Computed values

Task: estimate the HSE06 on r2SCAN geometries result for a Ga atom (bonded to 4 O at 1.82 to 1.88 Å) in amorphous Ga-Zn oxide (Ga:Zn = 2:1) (defect-free, quenched sample 5) (remark: such values missed their lab check; a learned potential made the glass).
Answer: ⁷¹Ga quadrupole coupling constant (C_Q) -24.6 MHz